Simulation summary

* La4Rh4AlIn [No. 12]: r²SCAN volume 22.8 Å³/atom
* Sn4Ge2S3Te3 [No. 10], under 1.5 GPa pressure: PBEsol volume 25.4 Å³/atom
* InGa3Al2N6 [R3], -2% biaxial strain in the (11-20) plane: PET-OMat-S (machine-learned potential) volume 11.7 Å³/atom
* CoNi5S8 [No. 216], +2.4% [110] uniaxial strain: PBEsol volume 14.4 Å³/atom
* Cd4HgZnTe6 [No. 156]: HSE06 volume 34.3 Å³/atom
* Co2Te [No. 63]: r²SCAN+rVV10 (remark: doubtful) volume 17.9 Å³/atom
* Ta2MnS2Se4 [No. 156], ferromagnetically ordered: rev-vdW-DF2 volume 20.9 Å³/atom
* MgZrIrIn [No. 216]: LDA volume 17.2 Å³/atom